When an isolated sheet of Bi3Sb2AsSe3Te6 is calculated with DFT (PBEsol), the mixing enthalpy ΔH_mix with respect to BiSbSeTe2 and BiAsSeTe2 in the same 2D structure is 8.502 meV atom⁻¹.